Simulation summary

crystal & method & min(ΔEΓX, ΔEΓL) [eV] \\
\hline
InSb at a strain of +0.4% & HSE with spin-orbit coupling, exact exchange interpolated by composition & 0.721 \\
GaIn₃As₄ at a strain of +1.3% & HSE with spin-orbit coupling, exact exchange interpolated by composition & 0.682 \\